DFT results

formula  system  functional  remark  areal density of Sc(film)–Ni(electrode) contacts [per nm²]  smallest interatomic separation between film-side Sc and electrode-side Ni [angstrom]  mean contact distance between the film's scandium and the electrode's nickel atoms [angstrom]
hexagonal wurtzite Ga$_{0.67}$Sc$_{0.33}$N(0001) slab between the Ni-terminated (001) surfaces of two NiAl electrodes shorted together  8 cation planes thick, ordered alloy with zigzag chains of the rarer cation, CsCl-type NiAl strained to fit the film, abrupt single-domain model, at the interface that the polarization points away from  r2SCAN+rVV10  not checked against measurements  9.4  2.66  2.98